compound, space group, system, theory, remark, result
interstitial O atom close to the interface between Al2O3 and 4H-SiC(0001), -, "0.4 Å into the amorphous Al2O3 from interface 2, the C face, (000-1), of 4H-SiC against Al2O3, bonded to 1 C + 2 Si at charge +2, bonded to 1 Al + 1 C at charge -2", DFT-HSE06, one site in one model; a metastable level; its depth differs with its charge; this method missed its lab check; includes rebonding, vertical level above valence band of 4H-SiC (charge +2 to +1) 2.40 eV; relaxation energy after the vertical transition (charge +2 to +1) 1.55 eV; mass-weighted displacement ΔQ between the charge states (+2/+1) 7.1 amu^½ Å
monoclinic HfO2, #14, "Si_Hf–W_Hf center, charge -2, spin 1, about C1 symmetry, nucleus: O with 3 Hf at 2.07 to 2.12 Å, 3.84 Å from the atom with the most spin", DFT-HSE06, may be spin-contaminated, isotropic ¹⁷O hyperfine coupling a 23.0 MHz; axial ¹⁷O hyperfine coupling b (A∥ = a + 2b) 2.48 MHz; quadrupole coupling eQVzz/h of ¹⁷O 0.94 MHz; field-gradient asymmetry η 0.47; net spin on the atom (in its Voronoi cell) -0.052 electrons; net s spin on the atom (in its PAW sphere) -0.005 electrons
tetragonal Hf1 O4 Si1, #141, "P_Si–Va_Si center, charge -3, C1 symmetry, atom: the defect's P, with 4 O as neighbours", DFT-r2SCAN, the structure may be metastable in r2SCAN, "on-site force constant (stiffest axis, with all other atoms held) 76.7 eV/Å²; on-site force constant (middle axis, with all other atoms held) 59.1 eV/Å²; on-site force constant (softest axis, with all other atoms held) 56.9 eV/Å²"
B(CH3)(OH)2 + H2O → B(OH)3 + CH4 (gas-phase protonolysis), -, -, transition-state theory with Eckart tunneling on CCSD(T)//ωB97X-D3(BJ), the same calculation in ωB97M-V missed its lab check on rates, "log10 of the rate constant in cm³ molecule⁻¹ s⁻¹ (100 °C, high-pressure limit) -35.3; log10 of the rate constant in cm³ molecule⁻¹ s⁻¹ (200 °C, high-pressure limit) -30.8; log10 of the rate constant in cm³ molecule⁻¹ s⁻¹ (300 °C, high-pressure limit) -27.7; log10 of the rate constant in cm³ molecule⁻¹ s⁻¹ (400 °C, high-pressure limit) -25.5"
"Cu at the Ir/SiO2 coincidence phase boundary, (111) plane of Ir against the O-terminated (0001) plane of α-quartz SiO2", -, "most stable interstitial site, 0.83 nm² per solute atom, 13:4 coincidence of surface unit cells, 13.9° in-plane rotation, strain in SiO2 of -0.4% and -0.4%", DFT-r2SCAN, "not checked against measurements; an idealized interface, with no sites tried inside the SiO2; the partner has distorted; may depend strongly on the coverage", segregation energy from a substitutional site in bulk Ir (negative if bound) -1.00 eV
wurtzite AlN, P63mc, "Li on Al's site next to O on N's site, charge -1, atom: Al with 1 O at 1.85 Å and 3 N at 1.87 to 1.88 Å, 1.8 Å from the defect", PBEsol ΔSCF on r2SCAN geometries, "such values missed their lab check, which had only other elements", core-level Al 2p binding-energy shift (relative to the perfect crystal) 0.14 eV
orthorhombic Ni2 Si1, #62, "S_i, 1 bar S2 atmosphere, in the absence of compound formation", DFT-r2SCAN, "not checked against measurements; the small cell strains the interstitial, raising its energy", log10 of the solubility in S atoms per host atom (100 °C) -57.8; log10 of the solubility in S atoms per host atom (400 °C) -34.4; log10 of the solubility in S atoms per host atom (800 °C) -23.4
bare Mo(110) slab, -, "reacted WOCl4 (split into Cl3OW (on Mo) and Cl (on Mo)), adsorbed at an areal density of 0.89/nm²", r2SCAN on r2SCAN+rVV10 geometries, other products may be lower, work function with the adsorbate 4.73 eV
a-In–Ga–Zn–O with cation ratio In:Ga:Zn = 5:1:3, -, "Zn atom (bonded to 5 O; 3.41 Å from the defect) at interstitial H (charge +1; as a hydroxyl; nearest metals Ga at 2.5 Å, In at 2.6 Å, In at 2.6 Å, In at 2.9 Å and In at 3.1 Å)", LAK on r2SCAN geometries, such values missed their lab check; a learned potential made the glass, quadrupole coupling C_Q of ⁶⁷Zn -14.0 MHz
amorphous Ga-Zn oxide (Ga:Zn = 2:1), -, "O atom (neighbours Ga at 1.85 Å (which has 4 O), Ga at 1.87 Å (5 O), Zn at 1.98 Å (4 O); 3.85 Å from the defect) at interstitial H (charge -1; as H on metal; nearest metals Ga at 1.6 Å, Ga at 2.0 Å, Ga at 2.5 Å, Ga at 3.1 Å and Zn at 3.4 Å)", HSE06 ΔSCF on r2SCAN geometries, "not checked against measurements; a learned potential made the glass; usually not the lowest form at this charge; without the cell's charged background, about 0.2 eV higher per unit of positive charge", core-level O 1s binding-energy shift (relative to its element's mean in the defect-free film) -0.34 eV
product complex of the gas-phase ligand exchange Pt(CH3)2(cod) + AlH(CH3)2 → PtH(CH3)(cod) + Al(CH3)3, -, "singlet; cod: 1,5-cyclooctadiene", PBE0-D3(BJ)//ωB97X-D3(BJ), not checked against measurements, enthalpy at 298 K relative to the separated reactants -101.3 kJ/mol
adsorbate-free Pt(111) surface, -, "ordered monolayer of the amine C6H7N (R-NH2 → RNH2*, R = phenyl), 5 molecules per square nanometre, with 2 in the computational cell", optB88-vdW on rev-vdW-DF2 geometries, this kind of calculation missed its lab check; such changes were mostly too negative; noisy by about 0.05 eV; not every molecule is bonded to the surface, change in work function on coating -2.09 eV
bilayer of GaSe-type Ga2SeTe (Se-Ga-Ga-Te from the bottom) on SnSe2 in AbC AbbA stacking, -, "stacking notation starts at the bottom, capitals mark anions, common in-plane lattice imposed on the layers", r2SCAN+rVV10, not checked against measurements, valence band maximum relative to the vacuum above (at Γ) -5.160 eV; share of the valence band maximum on layer 1 from the bottom 0.00 %; share of the valence band maximum on layer 2 from the bottom 100 %; conduction band minimum relative to the vacuum above (at M) -4.890 eV; share of the conduction band minimum on layer 1 from the bottom 96 %; share of the conduction band minimum on layer 2 from the bottom 4 %
gaseous Ni(C2H4)(CO)2, -, name: dicarbonyl(ethylene)nickel, binary-encounter-Bethe (BEB) theory on G0W0 levels//ωB97X-D3(BJ), not checked against measurements, peak total electron-impact ionization cross section 15.7 Å²; electron energy at the peak of the ionization cross section 94 eV
α-cristobalite SiO2(101) terminated by 4.9 non-geminal single silanol groups per nm², -, "reaction O-Zr(NMe2)3* + O → O-Zr(NMe2)2(NMeCH2)* + OH (hydrogen abstraction by a radical; following O-H* + Zr(NMe2)4 → O-Zr(NMe2)3* + HNMe2; the grafted Zr is bonded to one O and one OH of the surface), surface cell area 1.63 nm²", r2SCAN+rVV10, other bonds change too; the starting surface has a lower form, zero-point correction to the reaction energy (from the separated reactants to the separated products) -0.13 eV
Al2SiO5 in the amorphous state, -, "reaction Si-O + H2 → Si-H + H-O of one molecule with one Si-O bond, single reaction site chosen for low E_product, 1.61 Å bond, first shell of attacked Si: 4 O, of leaving O: 1 Si and 1 Al, θ(Si–O–Al) = 113°", PBE0-D3(BJ) on r2SCAN+rVV10 geometries, the same calculation in r2SCAN+rVV10 missed its lab check on reaction energies; a learned potential made the glass; other bonds change too; the search is unsure in glasses with a metal, "reaction energy (from the free gas and the empty glass, negative if favourable) 0.31 eV"
solution-phase reaction H2O2 + GeF(OH)2(GeH3) → H2O + GeF(OH)2(OGeH3) (solvent: water), -, "purely implicit solvation in pure water, undissociated molecules at 1 M", DLPNO-CCSD(T)/CBS//B3LYP-D4 plus ωB97M-V/SMD solvation, checked against only a few measurements, Gibbs energy of reaction at 25 °C -362.3 kJ/mol
ordered Hf0.5Zr0.5O2, #7, "Al_Zr–F_O center, polar orthorhombic phase, Hf and Zr in alternate (001) planes, charge -2, on the O site with 2 Zr at 2.04 to 2.16 Å and 1 Hf at 2.13 Å, atom: Zr with 6 O at 2.07 to 2.51 Å and 1 F at 2.47 Å, 2.5 Å from the defect", DFT-r2SCAN, -, Bader charge of Zr (ground state) 2.23 e; change in the Bader charge of Zr (from the perfect crystal) -0.44 e
amorphous InZnO_x (In/Zn = 1/2), -, "Zn atom (bonded to 4 O; 3.12 Å from the defect) at interstitial H (charge -1; as H on metal; nearest metals Zn at 1.6 Å, In at 1.8 Å, Zn at 2.4 Å, Zn at 2.9 Å and Zn at 3.1 Å)", DFT-r2SCAN, "not checked against measurements; a learned potential made the glass; usually not the lowest form at this charge; without the cell's charged background, about 0.2 eV higher per unit of positive charge; with the core hole its sign may differ", initial-state Zn 1s binding-energy shift (relative to its element's mean in the defect-free film) 0.19 eV; initial-state Zn 1s binding-energy shift (relative to the same atom without the defect) -0.09 eV
MgZn7Se8, F-43m, "Ir on Mg's site, an ordered alloy", DD-RSH-CAM, -, zero phonon line (electron capture at charge +1) 2.30 eV; relaxation energy (electron capture at charge +1) 0.40 eV; mean phonon energy (electron capture at charge +1) 25 meV; lower bound on the Huang Rhys factor (electron capture at charge +1) 16.1; classical barrier to nonradiative capture (electron capture at charge +1) 2.27 eV; emission peak if radiative (electron capture at charge +1) 1.90 eV
cubic Al1 Ni1, #221, "Y solute, chemical-potential range limited by precipitation of the pure elements or by vacancies forming spontaneously, without other compounds as competing phases", PBEsol on r2SCAN geometries, the same calculation in r2SCAN missed its lab check, "equilibrium activation energy of diffusion by Al vacancies, from its most stable site (Ni-rich) 2.45 eV; equilibrium activation energy of diffusion by Al vacancies, from its most stable site (Al-rich) 3.57 eV"
a-In–Ga–Zn–O with cation ratio In:Ga:Zn = 2:1:2, -, "O atom (bonded to 1 In, 1 Ga and 2 Zn; 2.15 Å from the defect) at an O vacancy (charge +2; the missing O was bonded to 1 In, 1 Ga and 1 Zn; nearest metals Ga at 1.9 Å, Zn at 2.0 Å, In at 2.6 Å, Ga at 3.3 Å and Ga at 3.3 Å)", DFT-r2SCAN, "not checked against measurements; a learned potential made the glass; includes a lasting rearrangement of the glass; without the cell's charged background, about 0.2 eV higher per unit of positive charge; with the core hole its sign may differ", initial-state O 1s binding-energy shift (relative to its element's mean in the defect-free film) 0.47 eV; initial-state O 1s binding-energy shift (relative to the same atom without the defect) 0.01 eV
hydroxylated rutile-SnO2(110) carrying 4.7 terminal OH nm⁻² and 4.7 bridging OH nm⁻², -, "reaction OH* + NH3 → NH2* + H2O (surface group's replacement), surface cell area 1.29 nm²", RPBE//r2SCAN+rVV10, not checked against measurements; other bonds change too; sensitive to the slab's thickness, reaction energy (from the separated reactants to the separated products) -0.04 eV; desorption energy of the gaseous product -0.29 eV
H/Si(100)-(2×1) at 1 ML coverage (one H on each dimerized Si), -, "band of the C-C stretch of CH bonded to two C and Ru (the lower in wavenumber of 2 such; one mode per cell) at the reacting site after the step Si-H* + RuCp2 → Si-Ru(C5H5)* + CpH, 1.2 nm² supercell", rev-vdW-DF2, the product may have lower forms, mean length of the stretching bonds 1.436 Å